First-principles data

r2SCAN gives interstitial hydrogen near the interfaces of SiO2 with the two polar faces of 4H-SiC (model 3) (1.7 Å into the 4H-SiC from interface 1, the Si face, (0001), of 4H-SiC against SiO2, bonded to 1 C at charge +1, bonded to 3 Si at charge -1) (remark: one site in one model; shallow levels aren't counted) an equilibrium defect charge at E_F − E_V = 0, referenced to the 4H-SiC valence band of 1 e and a stable charge state at the CBM of 4H-SiC of -1 e.